First-principles data

At the r²SCAN ΔSCF on r²SCAN+rVV10 geometries level, a surface Mg atom (bonded to 5 O, and to W of the adsorbate; level with the adsorbate-free surface's top heavy atom) beside intact adsorbed W(CO)6 on bare MgO(100) (coverage 0.71 per nm²) (remark: its lab check passed, but had no case like this) shows a core-level Mg 2p3/2 binding-energy shift (relative to the substrate's own line) of 0.63 eV, an initial-state part of the Mg 2p3/2 shift (relative to the substrate's own line) of 0.61 eV and a final-state (screening) part of the Mg 2p3/2 shift (relative to the substrate's own line) of 0.02 eV.